{"formula": "TiN(111) terminated by a full O overlayer where the next N plane would sit, with one H per three O", "case": "reaction C5H13O2Si* + H2O → C5H14O3Si + H* at a full inhibitor layer of trimethoxy(propyl)silane (bound by Si(nPr)(OMe)3 + H* → SiC5H13O2* + CH4O; 1.8 per nm²), 1.62 nm² supercell, gas pressure 10 Pa", "xc": "transition-state theory on r²SCAN+rVV10", "remark": "this method missed its lab check on layers' densities and losses; other bonds change too; with estimated vibrations", "log10 of the site-normalized net reaction rate in s⁻¹ at 150 °C, with competing channels neglected": -22.7, "log10 of the site-normalized net reaction rate in s⁻¹ at 250 °C, with competing channels neglected": -18.2, "log10 of the site-normalized net reaction rate in s⁻¹ at 350 °C, with competing channels neglected": -15.2, "log10 of the site-normalized net reaction rate in s⁻¹ at 450 °C, with competing channels neglected": -12.9}
{"formula": "a-HfO2 (6.7 OH/nm²)", "case": "reaction Si(nPr)Cl3 → Si(nPr)Cl2* + Cl* (Si(nPr)Cl3 = trichloro(propyl)silane), surface cell area 1.19 nm²", "xc": "HSE06-D3(BJ)//r²SCAN+rVV10", "remark": "not checked against measurements; one patch of a glass that a learned potential made; other bonds change too", "ΔE_rxn (separated reactants → adsorbed products) [eV]": -1.94}